Task: estimate the DFT-PBE result for Y4PS3 (Pm-3m) (remark: doubtful).
Answer: energy of mixing from YS and YP in the Fm-3m structure -44.38 meV/atom